Computed values

* SrCO3 (space group P21/m), (010) surface, 10.1 Å film: GGA-PBEsol surface energy 0.7 J/m²
* tetragonal Ti3Au4(100) (space group I4/mmm, tetragonal), film thickness 8.4 Å: PET-OMat-S (machine-learned potential) surface energy 1.7 J/m²
* tetragonal Sc3AgIn2(110) (space group P4/mmm, tetragonal), film thickness 7.1 Å: PET-MAD-S 1.6 (machine-learned potential) surface energy 1.1 J/m²
* Ag4Cu5 (space group P-1), (001) surface, 11.6 Å film: r²SCAN surface energy 1.1 J/m²
* cubic Ba6Sr2Pd(111) (space group Fm-3m, cubic), film thickness 21.6 Å: r2SCAN+SOC surface energy 0.3 J/m²
* K3NbO2S2 (space group Fmm2), (110) surface, 6.9 Å film: HSE surface energy 0.3 J/m²
* rhombohedral RhNiCu2(11-20) (space group R-3m, rhombohedral), film thickness 6.4 Å: HSE (remark: doubtful: it includes the strain energy of another functional's geometry) surface energy 1.7 J/m²
* tetragonal Zr4RuRh(101) (space group P4/mmm, tetragonal), film thickness 9.4 Å: GGA-PBEsol surface energy 2.1 J/m²